DFT results

BeCuS2 [P-4m2] by LAK (remark: doubtful: it includes the strain energy of another functional's geometry) → energy of mixing from BeS and CuS in the F-43m structure 60.05 meV/atom